DFT results

PBEsol+SOC run on orthorhombic Mn2C (Pnnm) finished: magnetic moment = 1.50 μ_B/atom